DFT results

Within PET-OMAD-S+D3(BJ) (machine-learned potential), GaBNAs (space group P-6m2) (+0.5% biaxial strain in the (0001) plane) is found to have a mean atomic volume of 15.2 Å³ per atom.